Simulation summary

At the PBE+D3 level, a sheet of AgInI4 (space group P2/m) (1 layer) shows an EA of 4.9 eV. At the r²SCAN+D4 level, a two-dimensional crystal of 6H-cadmium diiodide (space group #156) (2-layer stack) shows an EA of 3.8 eV.